[HSE06] Ni2Au3CuSn6 (P-31m), (11-20) surface, 10.7 Å film (remark: doubtful: it includes the strain energy of another functional's geometry): surface energy σ = 0.89 J/m^2